DFT (LDA) gives In substituting for Cd in Cd2GeAs4 (space group Pnma) (1 in 8) (remark: doubtful) a substitution energy of 0.29 eV.
DFT (LDA) predicts that the Ge_Al defect in AlGaIn₂As₄ (space group R3m) (1/4 substitution) (remark: doubtful: it includes the strain energy of another functional's geometry) has a substitution energy of 1.37 eV.
DFT (r2SCAN) predicts that the Cd_Pd defect (site 3 of 4) in keithconnite (Pd₂₀Te₇) (1/20 substitution) has a substitution energy of 0.08 eV.
rVV10 predicts that the Se_Te defect in V₂Te (space group P4/nmm) (1/8 substitution) has a substitution energy of -0.84 eV.